Compound, Case, Method, Remark, Result
α-cristobalite SiO2(101) with 4.9 single silanols per nm², "reaction O-AlMe(OiPr)* → O-AlMe(OH)* + MeCH=CH2 (alkene elimination; following O-H* + AlMe2(OiPr) → O-AlMe(OiPr)* + CH4; the grafted Al is bonded to one O and one OH of the surface), 1.63 nm² cell", transition-state theory on ωB97M-V//r²SCAN+rVV10, not checked against measurements, log10 of the rate constant of crossing the barrier in s⁻¹ (100 °C) -15.9; log10 of the rate constant of crossing the barrier in s⁻¹ (200 °C) -9.8; log10 of the rate constant of crossing the barrier in s⁻¹ (300 °C) -5.8; log10 of the rate constant of crossing the barrier in s⁻¹ (400 °C) -2.9
Si(100)-(2×1) surface with one NH2 and one H per dimer (all NH2 on the same side of the dimer row), "etch step (*Si)2(*SiH)Si(NH2) + H2O(g) + H2O(g) → (*Si)2(*SiH)Si(OH) + H2O(g) + NH3(g) (H2O replacing NH2, with a second H2O as the proton's relay), simulation cell of 1.18 nm²", transition-state theory on rev-vdW-DF2//r²SCAN+rVV10, r2SCAN+rVV10 missed its lab check on barriers, "log10 of the rate constant of crossing the barrier in s⁻¹ (from the adsorbed state, 25 °C) -1.5; log10 of the rate constant of crossing the barrier in s⁻¹ (from the adsorbed state, 250 °C) 3.5; log10 of the rate constant of crossing the barrier in s⁻¹ (from the adsorbed state, 600 °C) 6.0"
clean Si(001)-(2×1), "reaction AsH2C(CH3)3(g) → AsHC(CH3)3* + H* (dissociative adsorption) at the two atoms of one dimer (bare Ge and bare Ge), A = 2.36 nm² per surface cell", transition-state theory on r²SCAN+rVV10, this method missed its lab check on barriers, "log10 of the rate constant of crossing the barrier in s⁻¹ (from the adsorbed state, 400 °C) 7.5; log10 of the rate constant of crossing the barrier in s⁻¹ (from the adsorbed state, 600 °C) 8.7; log10 of the rate constant of crossing the barrier in s⁻¹ (from the adsorbed state, 800 °C) 9.5; log10 of the rate constant of crossing the barrier in s⁻¹ (from the adsorbed state, 1000 °C) 10.0"
2×1-reconstructed Ge(100) with each dimer atom terminated by one H, "reaction Ge-H* + AlMe2(OiPr) → Ge-AlMe(OiPr)* + CH4 (ligand exchange on a hydrogen-ended surface), A = 1.28 nm² per surface cell", transition-state theory on HSE06-D3(BJ)//r²SCAN+rVV10, not checked against measurements, "log10 of the rate constant of crossing the barrier in s⁻¹ (from the adsorbed state, 100 °C) -0.5; log10 of the rate constant of crossing the barrier in s⁻¹ (from the adsorbed state, 200 °C) 2.4; log10 of the rate constant of crossing the barrier in s⁻¹ (from the adsorbed state, 300 °C) 4.2; log10 of the rate constant of crossing the barrier in s⁻¹ (from the adsorbed state, 400 °C) 5.5"